Computed values

With ωB97X-D3(BJ), we obtain for gaseous Co(Me-amd)I (Me-amd: N,N'-dimethylacetamidinate) a net dipole moment of 6.53 D. Calculations on the gas-phase reaction Si(OCH$_3$)$_2$(OH)$_2$ + H$_2$O → Si(OCH$_3$)(OH)$_3$ + CH$_3$OH with PW6B95-D3(BJ)//ωB97X-D3(BJ) yield a H(products) − H(reactants) at 298 K of 2.5 kJ/mol. Calculations on one Hf atom on a free-standing octahedral (1T) TiS$_2$ monolayer missing one S atom from the upper face and a nearest S atom from the lower face with HSE06+rVV10 on r2SCAN+rVV10 geometries (remark: the same calculation in r2SCAN+rVV10 missed its lab check; the empty opening is metastable; at its deepest site the atom has taken the place of one Ti, which it pushed off; a lower state that displaces an atom of the sheet isn't counted) yield an adsorption energy at the most stable site, relative to the isolated atom (positive = bound) of 7.47 eV and a lowest-energy-site energy with respect to an adatom on the pristine monolayer of -1.30 eV. Calculations on the point defect S$_{\mathrm{O}}$ in hafnium zirconate (HfZrO$_4$) (Pc) (polar orthorhombic phase, Hf and Zr in alternate (001) planes, charge +3, spin 1/2, on the O site with 2 Hf and 1 Zr at a mean 2.11 Å, about C1 symmetry, nucleus: O with 1 S at 1.64 Å, 2 Hf at 2.22 to 2.31 Å and 1 Zr at 2.53 Å, 1.64 Å from the atom with the most spin) with r2SCAN on HSE06 geometries (remark: this charge is never the stable one) yield a ¹⁷O NQCC of -9.72 MHz and a net unpaired spin inside the atomic Voronoi polyhedron of 0.050 electrons. With HSE06 on r2SCAN geometries, we obtain for an In atom (bonded to 6 O at 2.07 to 2.46 Å) in amorphous In-Ga-Zn-O (In:Ga:Zn = 3:2:1) (defect-free, melt-quenched sample 3) (remark: such values missed their lab check, which had only other elements; a learned potential made the glass) a ¹¹⁵In C_Q of 306 MHz. With r2SCAN, we obtain for C_N at an a-type edge threading dislocation in aluminium nitride (AlN) (P6$_3$mc) (Burgers vector 1/3⟨11-20⟩, line along [0001], glide plane (1-100), core structure: 4 ring, one defect per 10.0 Å of line) a distance between carbon and its closest atom in the bulk, charge -1 of 1.89 angstrom and a Löwdin partial charge of C in the bulk for the -1 charge state of -1.23 e. With HSE06 on r2SCAN geometries, we obtain for an O atom (of a hydroxyl; neighbours Ga at 1.89 Å (which has 4 O), Zn at 2.10 Å (5 O), Zn at 2.21 Å (4 O); H at 0.977 Å; 0.98 Å from the defect) at interstitial H (charge +1; as a hydroxyl; nearest metals Zn at 2.3 Å, Ga at 2.5 Å, Ga at 2.6 Å, Zn at 2.7 Å and Ga at 3.1 Å) in amorphous In-Ga-Zn-O (In:Ga:Zn = 1:3:6) (remark: such values missed their lab check; a learned potential made the glass) a C_Q(¹⁷O) of -5.83 MHz and an EFG asymmetry parameter η of 0.36. With PBEsol on r2SCAN geometries, we obtain for the point defect Rh$_{\mathrm{Zr}}$ in zirconium boride (ZrB$_2$) (P6/mmm) (remark: not checked against measurements; may not be converged with the cell's size) a dissolution energy of Rh with elemental bulk Rh and Zr as reference states of 4.79 eV.